According to PBEsol, Li2Al2GeO6 in C2/m has an average of the 4 shortest interatomic distances from the Li site of 2.122 Å.